Computed values

rutile-phase TiO2 containing 1 Dy and 1 Ta in place of Ti atoms per 8 formula units, Cm symmetry, lowest in energy of the configurations tested, zero-stress cell, axes as in ideal rutile (a ≤ b), single domain at constant strain and 0 K; r2SCAN+rVV10 with PBEsol's Born charges and ε∞ (remark: this method missed its lab check; a very soft mode makes the permittivity uncertain along one axis; the cell is polar, so this may be a frozen ferroelectric's response; undoped rutile TiO2 comes out much too soft); lowest principal static permittivity: 97.5; middle principal static permittivity: 111; highest principal static permittivity: 350
perovskite-type SrTiO3 in which lanthanum replaces 1 of the strontium atoms and aluminum replaces 1 of the titanium atoms in 4 formula units, lowest arrangement found, (111) film at +2% biaxial strain, space group P1, pseudocubic axes a ≤ b ≤ c, single domain at 0 K and fixed strain; r2SCAN+rVV10 with PBEsol's Born charges and ε∞ (remark: this method missed its lab check; functionals disagree on how polar it is; for one orientation of the dopants; the cell is polar, so this may be a frozen ferroelectric's response; omits the quantum motion that keeps real SrTiO3 non-polar); lowest principal static permittivity: 89.4; middle principal static permittivity: 106; highest principal static permittivity: 167
periodic (111) heterostructure of alternating B1-phase MgO and BeO layers, C2/m symmetry, 5/1 cation layers per period, zero-stress geometry, a ≤ b ≤ c in pseudocubic notation, single-domain state at constant strain and 0 K; DFT-LDA (remark: not checked against measurements; r2SCAN+rVV10 misses the rise in permittivity seen in real (Be,Mg)O films); lowest principal static permittivity: 8.31; middle principal static permittivity: 9.52; highest principal static permittivity: 10.5
rutile-phase TiO2 containing 1 Al and 1 Ta in place of Ti atoms per 16 formula units, lowest arrangement found, stress-free, space group Fmmm, the ideal rutile cell's axes a ≤ b, single domain at 0 K and fixed strain; DFT-LDA (remark: the same calculation in r2SCAN+rVV10 missed its lab check; functionals disagree over twofold along one direction; undoped rutile TiO2 comes out much too soft); lowest principal static permittivity: 145; middle principal static permittivity: 166; highest principal static permittivity: 221
rutile-phase TiO2 with 6 substitutional Hf on the Ti sublattice per 8-formula-unit supercell, single quasi-random configuration, monoclinic Cm, ideal rutile axes a ≤ b, monodomain at 0 K, cell clamped at its zero-stress dimensions; DFT (PBEsol) (remark: the same calculation in r2SCAN+rVV10 missed its lab check; the cell is polar, so this may be a frozen ferroelectric's response; undoped rutile TiO2 comes out much too soft); lowest principal static permittivity: 30.7; middle principal static permittivity: 39.4; highest principal static permittivity: 44.1
anatase TiO2 supercell of 8 formula units with 1 Y and 1 V substituting for Ti, most stable arrangement identified, unstressed, Cm (No. 8), ideal anatase frame with a ≤ b, mechanically clamped monodomain at 0 K; r2SCAN+rVV10 with PBEsol's Born charges and ε∞ (remark: this method missed its lab check; a very soft mode makes the permittivity uncertain along one axis; functionals disagree over twofold along one direction; functionals give different space groups; the cell is polar, so this may be a frozen ferroelectric's response); lowest principal static permittivity: 20.9; middle principal static permittivity: 52.8; highest principal static permittivity: 263
SrZrO3 in its perovskite form, (110) film, 0% epitaxial strain, P-1 phase, pseudocubic a ≤ b, monodomain, at constant strain and T = 0 K; DFT (PBEsol) (remark: not checked against measurements); lowest principal static permittivity: 34.5; middle principal static permittivity: 37.3; highest principal static permittivity: 40.1
superlattice of alternating (001) layers of anatase TiO2 and SiO2, 3 and 1 cation planes in turn, stress-free, space group C2, the ideal anatase cell's axes a ≤ b, single domain at 0 K and fixed strain; DFT-LDA (remark: the same calculation in r2SCAN+rVV10 missed its lab check); lowest principal static permittivity: 13.6; middle principal static permittivity: 18.3; highest principal static permittivity: 21.7